Simulation summary

Crystal; Symmetry; Functional; Bulk modulus [GPa]
Be8HfSc3; Fmmm; PET-MAD-S 1.6 (machine-learned potential); 87